clean, adatom-reconstructed silicon(111)-2×2 surface, band of the scissor of AsH2 bonded to Si (one mode per cell) at the reacting site after the step AsH3(g) → AsH2* + H* (at an adatom and the nearest rest atom (bare Si and bare Si)), cell area 1.5 nm² by GGA-PBEsol (remark: not checked against measurements; the product may have lower forms; rough, from few k-points) → infrared intensity (per cell, summed over both in-plane directions) 7.2 km/mol
bare Rh(111), band of the rock of CH3 bonded to N (the 2nd highest in wavenumber of 3 such; one mode per cell) at the reacting site before the step NMe2* + H* → HNMe2 (earlier: HNMe2 dissociates at a bond to H), 1.0 nm² cell by rev-vdW-DF2 (remark: not checked against measurements) → infrared intensity (per cell, field normal to the surface) 0.0 km/mol
amorphous SiO$_{2}$ with a surface OH density of 4.1 nm⁻², band of the Si-O stretch of O bonded to Hf and Si (the lower in wavenumber of 2 such; one mode per cell) at the reacting site after the step O-H* + O-Hf(OH)3* → (O)2Hf(OH)2* + H2O (earlier: HfCl4 binds at O-H and loses Cl as HCl, then H2O replaces the grafted group's Cl with OH, releasing HCl (three times)), cell area 1.5 nm² by GGA-PBEsol (remark: not checked against measurements; one small patch, and a learned potential made the glass; the product may have lower forms) → infrared intensity (per cell, field normal to the surface) 19 km/mol
bare Ru(0001), band of the W-C stretch of C bonded to O and W (2 modes per cell) at the reacting site before the step W(CO)5* → W(CO)4* + CO* (earlier: W(CO)6 dissociates at its bond to CO), 1.0 nm² cell by GGA-PBEsol (remark: not checked against measurements) → infrared intensity (per cell, field normal to the surface) 4.7 km/mol
β-phase Si$_{3}$N$_{4}$ (0001) surface with areal densities of 6.0 NH$_{2}$/nm² and 6.0 NH/nm², band of the antisymmetric Si-N stretch of NH bonded to two Si (one mode per cell) at the reacting site after the step N-H* + SiMe3(NMe2) → N-SiMe2(NMe2)* + CH4, cell area 1.5 nm² by GGA-PBEsol (remark: not checked against measurements; the product may have lower forms) → infrared intensity (per cell, field normal to the surface) 110 km/mol
bare molybdenum (110) substrate, band of the symmetric C-H stretch of CH2 bonded to C and three Mo (one mode per cell) at the reacting site before the step Et* + H* → C2H6 (earlier: C2H6 dissociates at a bond to H), cell area 1.1 nm² by GGA-PBEsol (remark: not checked against measurements) → infrared intensity (per cell, field normal to the surface) 0.2 km/mol
hydroxylated monoclinic HfO2(-111), with 2.3 terminal OH and 2.3 bridging OH per nm², band of the antisymmetric deformation of CH3 bonded to S (2 modes per cell) at the reacting site after the step OH* + MeSO3H → O3SMe* + H2O, 1.3 nm² cell by GGA-PBEsol (remark: not checked against measurements; the product may have lower forms; rough, from few k-points) → infrared intensity (per cell, summed over both in-plane directions) 5.3 km/mol
bare α-Al2O3(0001), band of the symmetric C-H stretch of CH3 bonded to Si (2 modes per cell) at the reacting site after the step SiMe3Cl → SiMe3* + Cl*, 1.4 nm² cell by rev-vdW-DF2 (remark: not checked against measurements; other bonds also changed, which the equation doesn't show; the product may have lower forms) → infrared intensity (per cell, field normal to the surface) 3.9 km/mol
Si0.5Ge0.5(100), with OH on each dimer's Si and H on its Ge, on alternate sides of the row, band of the torsion of CH3 bonded to N (mixed with the skeletal bend at Hf bonded to three N and O; 2 modes per cell) at the reacting site after the step O-H* + Hf(NMe2)4 → O-Hf(NMe2)3* + HNMe2, 1.2 nm² cell by GGA-PBEsol (remark: not checked against measurements; one random arrangement of the alloy; the product may have lower forms; rough, from few k-points) → infrared intensity (per cell, summed over both in-plane directions) 16 km/mol
amorphous InGaZnO$_{4}$ with a surface OH density of 6.9 nm⁻², band of the antisymmetric C-H stretch of CH3 bonded to Al (4 modes per cell) at the reacting site after the step O-H* + AlMe3 → O-AlMe2* + CH4, cell area 1.2 nm² by GGA-PBEsol (remark: not checked against measurements; one small patch, and a learned potential made the glass; the product may have lower forms) → infrared intensity (per cell, field normal to the surface) 12 km/mol
bare Ir(111), band of the C-C stretch of CH bonded to two C and Ru (the lower in wavenumber of 2 such; one mode per cell) at the reacting site after the step RuCp2 → Ru(C5H5)* + C5H5*, 1.0 nm² cell by GGA-PBEsol (remark: not checked against measurements; the product may have lower forms) → infrared intensity (per cell, field normal to the surface) 5.2 km/mol
θ-TaN(0001), with a full layer of NH in the places of the next N, band of the bend of NH bonded to three Ta (mixed with the symmetric Ta-N stretch of NH bonded to three Ta; the 2nd highest in wavenumber of 3 such; 10 modes per cell), cell area 0.9 nm² by rev-vdW-DF2 (remark: not checked against measurements; an idealized termination) → infrared intensity (per cell, field normal to the surface) 0.0 km/mol
bare W(110), band of the symmetric Ru-C stretch of CH bonded to two C and Ru (mixed with the symmetric W-Ru stretch of Ru bonded to five C and four W; one mode per cell) at the reacting site after the step RuCp2 → Ru(C5H5)* + C5H5*, 1.1 nm² cell by r²SCAN+rVV10 (remark: not checked against measurements; the product may have lower forms) → infrared intensity (per cell, field normal to the surface) 0.3 km/mol
clean p(2×2)-reconstructed Ge(100) surface with asymmetric dimers, band of the skeletal bend at N bonded to two C and Ge (mixed with the Ge-N stretch of N bonded to two C and Ge; motion of the slab's own bonds; one mode per cell) at the reacting site after the step SiMe3(NMe2) → SiMe3* + NMe2*, cell area 1.3 nm² by rev-vdW-DF2 (remark: not checked against measurements; the product may have lower forms) → infrared intensity (per cell, field normal to the surface) 1.9 km/mol